First-principles data

At the SevenNet-0 (machine-learned potential) level, TaPt4 [I4/m] shows a bulk modulus B_0 of 247 GPa.

According to DFT (PBEsol), Ni₈Cu₃ [C2/m, #12] has a bulk modulus B_0 of 212 GPa.

According to DFT (PBEsol), Ba₄CuZn [P4/mmm, #123] has a bulk modulus B_0 of 17 GPa.

According to PET-MAD-S 1.6 (machine-learned potential), MgPdAuZn₅ [C2/m, #12] has a bulk modulus B_0 of 86 GPa.

According to DFT (PBEsol), Pb₅CdS₆ [C2/m, #12] has a bulk modulus B_0 of 61 GPa.

At the rigid-ion Morse (force field) level, Zr₄TiSn₃O₁₆ [Pmm2, #25] shows a bulk modulus B_0 of 240 GPa.

According to MACE-MPA-0 (machine-learned potential), Hf₄N₅ [I4/m, #87] has a bulk modulus B_0 of 200 GPa.

At the PET-OMat-S (machine-learned potential) level, L12 ZnPt₃ shows a bulk modulus B_0 of 193 GPa.

At the PET-OMat-S (machine-learned potential) level, Fe₁₃Ga₃ [Amm2, #38] shows a bulk modulus B_0 of 125 GPa.

According to PET-OMAD-S (machine-learned potential), Pb₂CN₂BrCl [Cm, #8] has a bulk modulus B_0 of 33 GPa.

According to PET-OMat-S (machine-learned potential), ordered PuSb₀.₇₅P₀.₂₅ [Pm3̄m, #221] has a bulk modulus B_0 of 55 GPa.

According to DFT (PBEsol), BiSO [I4/mmm, #139] has a bulk modulus B_0 of 80 GPa.

According to DFT (PBEsol), Sr₃Au₂Sn₃Pb [Cm, #8] has a bulk modulus B_0 of 47 GPa.

At the PET-OMat-S (machine-learned potential) level, La2Cu6P3 [P-62m] shows a bulk modulus B_0 of 104 GPa.

At the PET-OMAD-S (machine-learned potential) level, Pb₂Cd₂SnSe₅ [R3̄m, #166] shows a bulk modulus B_0 of 56 GPa.

At the vdW-DF level, perovskite caesium calcium hydride shows a bulk modulus B_0 of 22 GPa.